Simulation summary

[SCAN] In2Al3GaN6 (space group Cm): excess enthalpy over a mechanical mixture of Cm InGa2N3 and Cm InAl2N3 = -0.041 meV atom⁻¹
[PBE] ordered InP0.25Sb0.75 (space group Pmm2), neutral Sb vacancy (site 1 of 2), 32-atom cell, from the pure elements: E_form = 2.13 eV
[PBE] cubic Laves phase Au2Pb, Bi substituting for Pb, 1 in 8 (remark: doubtful: it includes the strain energy of another functional's geometry): energy of substitution = -0.08 eV
[PET-OMAD-S (machine-learned potential)] Pt3Pd2Ni3Si4 (space group Pm), Ga substituting for Si (next to 2 Ni, 1 Pd and 4 Pt), 1 in 8: energy of substitution = 0.57 eV
[r²SCAN] HfTaNbC3(110) slab (space group I4mm), 6.7 Å film: work function Φ = 3.29 eV
[r2SCAN+D4] KBiS2 (space group R-3m), neutral S vacancy, 28-atom cell, from the pure elements: E_form = 2.61 eV
[PBE0] Sc2In2GaN5 (space group R3m): theoretical widest DOS gap near the Fermi level EF = 2.861 eV, theoretical energy separation between the highest filled and lowest empty states = 2.861 eV
[PET-OMat-S+D3(BJ) (machine-learned potential)] Sb4SSe2Te3, neutral Sb vacancy (next to 2 S, 3 Se and 1 Te) in a sheet, 20-atom cell, from the pure elements: E_form = 1.76 eV
[PET-OMat-S (machine-learned potential)] HfWC (space group P3m1), neutral W vacancy, 27-atom cell, from the pure elements: E_form = 3.68 eV
[r²SCAN] In2CO (space group P3m1): formation energy from the elements = -0.23 eV per atom
[optB88-vdW] ordered Hf0.6Zr0.4N (space group R-3m), neutral Zr vacancy, 30-atom cell: N(E) within ~0.4 eV of EF = 0.263 states/eV per atom
[LDA] 1T-HfS2 (space group P-3m1), sheet, 4 layers: theoretical smallest valence-to-conduction band gap at the same k-point = 1.676 eV
[PBE] Fe3RuZn2Ge2 (space group I4mm) (remark: doubtful: the cell and its end members may not have kept one structure): excess enthalpy over a mechanical mixture of P4/mmm Ru2ZnGe and P4/mmm Fe2ZnGe = -2.635 meV atom⁻¹
[MACE-MPA-0 (machine-learned potential)] 1T-TiSe2 (space group P-3m1), neutral Se vacancy, 27-atom cell, Ti-rich (remark: doubtful: it includes the strain energy of another functional's geometry): E_form = -0.08 eV
[PBEsol] Cd3F2Br4 (space group I4/mmm) (remark: doubtful): reciprocal of the direction-averaged inverse hole effective mass = 1.277 mₑ
[PBE+D3(BJ)] Pt3S2Se4 (space group C2/m): atomic volume = 19.0 Å^3/atom
[rev-vdW-DF2] ordered InTe0.5Se0.5 (space group P63mc), atomically thin sheet, 1 layer: formation energy from the elements = -0.31 eV per atom
[BLYP+D3] InAlN2 (space group Cm), (010) surface, 8.3 Å film: theoretical smallest valence-to-conduction band gap at the same k-point = 1.141 eV; vs experiment: Al0.5In0.5N (alloy, wurtzite, P63mc): optical gap = 2.56 eV (film, sputtered on sapphire, degenerate n-type 10^20-10^21 cm-3, Burstein-Moss shifted)
[PBE+D4] CuAlTe2(110) slab (space group I-42d), 6.4 Å film: VBM depth below vacuum = 5.06 eV
[rev-vdW-DF2] ZrMoSe2Te2 (space group Pm): N(E) within ~0.4 eV of EF = 0.511 states/eV per atom
[PBEsol] Al3As2Sb(100) slab (space group Imm2), 10.3 Å film: average nearest-neighbor distance = 2.481 angstrom, film thickness (nucleus to nucleus) = 9.056 angstrom, shortest interatomic distance = 2.425 angstrom
[PBEsol] PtNiSi2(100) slab (space group Pmn21), 5.2 Å film: N(E) within ~0.4 eV of EF = 0.451 states/eV per atom
[SCAN] ordered Hf0.75Ti0.25N (space group R-3m), C substituting for N (next to 6 Hf), 1 in 16: N(E) within ~0.4 eV of EF = 0.314 states/eV per atom
[optB88-vdW] SnGe4C(11-20) slab (space group P3m1), 5.9 Å film (remark: doubtful): N(E) within ~0.2 eV of EF = 0.244 states/eV per atom
[PBE] antiferrodistortive SrTiO3: length of lattice vector a = 5.555 angstrom, c-axis length = 7.893 angstrom, theoretical density = 5.003 g cm⁻³, average nearest-neighbor distance = 2.111 angstrom, shortest interatomic distance = 1.972 angstrom; vs experiment: a = 5.51, c = 7.798 Å (tetragonal, below 105 K); SrTiO3 (cubic, Pm-3m): density = 5.1 g/cm³ (298 K)
[PBEsol] InB2P3(100) slab (space group Imm2), 6.8 Å film: VBM depth below vacuum = 5.34 eV
[r²SCAN] ordered TiTe0.25S0.75 (space group P-6m2): formation energy from the elements = -1.32 eV per atom
[PBE] Al8P3As2Sb3 (space group P3m1), neutral As-on-Sb antisite defect (site 1 of 3), 48-atom cell: average outward relaxation of the first-neighbor shell around the defect = -0.149 angstrom, max. displacement of host atoms = 0.156 angstrom
[RPBE] TiSi2, thin film exposing the (001) face, about 11 Å thick: N(E) within ~0.2 eV of EF = 0.583 states/eV per atom
[PBE] Pd2Cu3(10-11) slab (space group R-3m), 4.7 Å film: surface energy per unit area = 1.58 J m-2
[SCAN] MgCd2S3 (space group Imm2) (remark: doubtful: it includes the strain energy of another functional's geometry): formation energy from the elements = -1.07 eV per atom
[optB86b-vdW] 2H-WTe2 (space group P63/mmc): atomic volume = 25.4 Å^3/atom